DFT results

Task: estimate the an optimally tuned hybrid with spin-orbit coupling result for Ga2GeS (I-42d).
Answer: computed band gap 1.6 eV